Calculated properties

According to HSE06@PBE, a sheet of SnGeBi4Te8 in Cm (1 layer) (remark: doubtful) has an ionization energy of 5.2 eV.

According to HSE06, trigonal As2 In3 Sb1 (11-20) in P3m1 (t_film = 4.4 Å) has an ionization energy of 5.4 eV.

At the r2SCAN+D3(BJ) level, cubic InN (110) (t_film = 7.1 Å) shows an ionization energy of 5.4 eV.

According to HSE06@PBE, 3C-SiC (110) (6.2 Å thick hydrogen-passivated film) has an ionization energy of 5.8 eV.

At the PBEsol level, the (010) surface of Ta2O5 in Cmmm (13.0 Å film) shows an ionization energy of 5.6 eV.

At the PBE level, w-BN (11-20) in P6_3mc (t_film = 6.4 Å) shows an ionization energy of 6.5 eV.

According to MS2, rutile GeO2 (001) in P4_2/mnm (t_film = 8.7 Å) has an ionization energy of 7.3 eV.

At the LDA level, a 2D slab of trigonal Ga2 S1 Se1 in P3m1 (2L) shows an ionization energy of 5.6 eV.

At the PBE+D4 level, trigonal barium cadmium antimonide BaCd2Sb2 (11-20) in P-3m1 (t_film = 7.3 Å) shows an ionization energy of 3.8 eV.

According to PBE, orthorhombic C3 Si2 Sn1 (100) in Imm2 (t_film = 9.7 Å) has an ionization energy of 5.1 eV.

At the HSE06@PBE level, the (110) surface of zinc-blende GaAs in F-43m (14.3 Å film) shows an ionization energy of 5.3 eV. Experiment gives it an ionisation energy of 5.47 eV (single crystal, (110) face, cleaved surface, photoelectric yield spectra).

According to HSE03, orthorhombic titanium tin sulfide TiSnS4 (110) in Imma (t_film = 10.0 Å) has an ionization energy of 6.6 eV.

At the LDA level, the (100) surface of In2O3 in C2/m (19.3 Å film) shows an ionization energy of 6.7 eV. When In2O3 (Ia-3) is measured, the ionisation energy is 8.15 eV.

At the HSE06@PBE level, the (10-10) surface of Ga5AlN6 in P31m (4.8 Å film) shows an ionization energy of 6.4 eV.

At the PBE level, cubic GaSb (110) (t_film = 13.2 Å) shows an ionization energy of 4.5 eV. Measurements on it find an ionisation energy of 4.76 eV (single crystal, (110) face, photoelectric threshold).

At the LAK level, tetragonal Cl2 I1 Li3 (110) in I4/mmm (t_film = 13.7 Å) shows an ionization energy of 6.5 eV.